At the PBEsol on HSE06 geometries level, a nearest-neighbor C_Si–C_i pair in silicon (Si) (charge -1, spin 1/2, about C2v symmetry, nucleus: Si with 4 Si at 2.35 to 2.36 Å, 9.24 Å from the atom with the most spin, mean of 4 alike) shows a net spin on the atom (in its Voronoi cell) of 0.003 electrons.

According to HSE, a nearest-neighbor F_C–P_Si pair in 4H-silicon carbide [P6_3mc] (4H polytype, charge +1, spin 1/2, on the hexagonal site of Si and the quasi-cubic site of C, about C1 symmetry, nucleus: Si with 4 C at 1.88 to 1.89 Å, 2.94 Å from the atom with the most spin) has a net spin on the atom (in its Voronoi cell) of 0.028 electrons, a net s spin on the atom (in its PAW sphere) of 0.004 electrons, a net p spin on the atom (in its PAW sphere) of 0.006 electrons and a net d spin on the atom (in its PAW sphere) of 0.005 electrons.

At the r²SCAN on HSE06 geometries level, interstitial Fe in beta-Si3N4 [P63/m] (charge 0, spin 1, about S6 symmetry, nucleus: Si with 4 N at 1.73 to 1.74 Å, 5.76 Å from the atom with the most spin, mean of 6 alike) shows a net spin on the atom (in its Voronoi cell) of -0.001 electrons.

According to r²SCAN on HSE06 geometries, a nearest-neighbor In_Hf–V_O pair in baddeleyite-type hafnia (charge -2, spin 1/2, on the O site with 3 Hf at a mean 2.08 Å, about C1 symmetry, nucleus: Hf with 7 O at 2.04 to 2.26 Å, 3.57 Å from the atom with the most spin) has a net spin on the atom (in its Voronoi cell) of 0.011 electrons.